Calculated properties

Task: estimate the r²SCAN+rVV10 result for a free-standing (111) film of 5 cation layers cut from polar orthorhombic (Pca21) HfO2 (polar axis c, at +3% biaxial strain, with 1 × (OH⁻ added on the positive face and H⁺ added on the negative face) per 48 Å² cell) (remark: not checked against measurements; sensitive to the arrangement of H).
Answer: E_vac at the face with positive polarisation charge referenced to E_vac at the face with negative polarisation charge 0.87 eV and ΔIP vs. bare film (bulk VBM reference, mean of both surfaces) -0.47 eV

Task: estimate the a collision-limit estimate on ωB97M(2)//PBE0-D3(BJ) result for the gas-phase reaction CoCp(CO)(PEt3) → CoCp(PEt3) + CO (remark: not checked against measurements; the functionals disagree widely; far from the other functionals).
Answer: common logarithm of an upper bound on the high-pressure-limit rate constant in s⁻¹ at 200 °C -16.4, common logarithm of an upper bound on the high-pressure-limit rate constant in s⁻¹ at 300 °C -10.1 and common logarithm of an upper bound on the high-pressure-limit rate constant in s⁻¹ at 400 °C -5.7